Calculated properties

[r2SCAN+rVV10] orthorhombic CI3F (Pnma), at 3 GPa: atomic volume = 26.5 Å³ per atom